First-principles data

cubic MoCr₄Mg (F4̄3m) was studied in r²SCAN+rVV10, where its formation energy equals 0.37 eV atom⁻¹.
orthorhombic GaBSbAs (Pmm2) was studied in PET-MAD-S 1.6 (machine-learned potential), where its formation energy equals 0.08 eV atom⁻¹.
monoclinic Ca₂Cu₃PdGe₂P₂ (C2) was studied in DFT-LDA (remark: doubtful: it includes the strain energy of another functional's geometry), where its formation energy equals -0.63 eV atom⁻¹.
rhombohedral ZrSnSi₄CGe₅ (R3) was studied in DFT (PBEsol), where its formation energy equals 0.26 eV atom⁻¹.
hexagonal WMnGaC (P6̄m2) was studied in DFT (PBEsol), where its formation energy equals -0.09 eV atom⁻¹.
orthorhombic Al₆AsSb₅ (Pmm2) was studied in DFT (PBEsol), where its formation energy equals -0.15 eV atom⁻¹.
Within r2SCAN meta-GGA, MoGe (Pnma) is found to have a formation energy of -0.03 eV atom⁻¹.
ZrPtS3Se (Pm) was studied in DFT-LDA (remark: doubtful: it includes the strain energy of another functional's geometry), where its formation energy equals -0.98 eV atom⁻¹.
rhombohedral BaHgZn₂ (R3m) was studied in vdW-DF-cx, where its formation energy equals -0.27 eV atom⁻¹.
trigonal AuAgPd₆In₄ (P3m1) was studied in MS2, where its formation energy equals -0.43 eV atom⁻¹.
Within DFT (PBEsol), RbPbP (P63mc) is found to have a formation energy of -0.26 eV atom⁻¹.
Within PET-OMat-S (machine-learned potential), Hf2Fe2RhPdAl2 (P-4m2) is found to have a formation energy of -0.63 eV atom⁻¹.
orthorhombic AuAgSn₄ (Imma) was studied in DFT (PBEsol) (remark: doubtful: it relaxed to a cell whose proportions differ from the given one's by over 8%), where its formation energy equals -0.07 eV atom⁻¹.
Within PET-MAD-S 1.6 (machine-learned potential), tetragonal AuSn₄ (I4₁/a) is found to have a formation energy of 0.07 eV atom⁻¹. Experimentally, AuSn4 (η, Aea2) has a formation enthalpy of -38.7 kJ/mol (273 K).
Within RPA@PBEsol, MnFe2Al (P4/mmm) (remark: doubtful: it includes the strain energy of another functional's geometry) is found to have a formation energy of -0.11 eV atom⁻¹.
orthorhombic Ta₄VB₆ (Cmmm) was studied in DFT (PBEsol), where its formation energy equals -0.81 eV atom⁻¹.
Pt5NiAs (P4/mmm) was studied in DFT (PBEsol), where its formation energy equals -0.09 eV atom⁻¹.
TaTi7N4 (P3m1) was studied in MACE-MPA-0 (machine-learned potential), where its formation energy equals -1.29 eV atom⁻¹.
Within r²SCAN+D3(BJ), ZrSb2O6F2 (P-3m1) is found to have a formation energy of -2.13 eV atom⁻¹.
Within MACE-MPA-0 (machine-learned potential), alpha-hexaboron monoxide is found to have a formation energy of -0.78 eV atom⁻¹.
tetragonal AgCuHgSnTe₄ (I4̄) was studied in optB88-vdW (remark: doubtful: it includes the strain energy of another functional's geometry), where its formation energy equals -0.07 eV atom⁻¹.
PbNbS3 (Pm-3m) was studied in rMS-RPBEl, where its formation energy equals -0.43 eV atom⁻¹.
rhombohedral Al₅N₂PAs₂ (R3m) was studied in OFR2 (remark: doubtful: it includes the strain energy of another functional's geometry), where its formation energy equals -0.58 eV atom⁻¹.
BaYCu2Pb2 (P-3m1) was studied in MS-B86bl, where its formation energy equals -0.44 eV atom⁻¹.
Within SevenNet-0 (machine-learned potential), orthorhombic MnFeCo₂₀Pd₂ (Amm2) is found to have a formation energy of 0.03 eV atom⁻¹.
Cs3NbSe2Te2 (Fmm2) was studied in HSE06 hybrid DFT, where its formation energy equals -1.12 eV atom⁻¹.
Within DFT-LDA, orthorhombic Pb₃Ni₂O₅ (Cmmm) (remark: doubtful: it includes the strain energy of another functional's geometry) is found to have a formation energy of -1.13 eV atom⁻¹.
trigonal Cd₈SSe₇ (P3m1) was studied in mBEEF (remark: doubtful: it includes the strain energy of another functional's geometry), where its formation energy equals -0.69 eV atom⁻¹.
Within PET-MAD-S 1.6 (machine-learned potential), orthorhombic copper antimony ditelluride (CuSbTe₂) (Amm2) is found to have a formation energy of 0.03 eV atom⁻¹.
Within HSE06 hybrid DFT, tetragonal AgMnBi (P4/nmm) (remark: doubtful: it includes the strain energy of another functional's geometry) is found to have a formation energy of 0.17 eV atom⁻¹.
Within SevenNet-0 (machine-learned potential), hexagonal Mn₃SnGe₂ (P6/mmm) is found to have a formation energy of -0.12 eV atom⁻¹.
tetragonal BeCdGe₂As₄ (I4̄2m) was studied in DFT (PBEsol), where its formation energy equals -0.06 eV atom⁻¹.